First-principles data

When orthorhombic Fe10OF19 [Amm2, #38] is calculated with r2SCAN+U shifted to the HSE06 gap, the RI at 589 nm (along a) is 1.71, the n_b(589 nm) is 1.61 and the n_c(589 nm) is 1.65.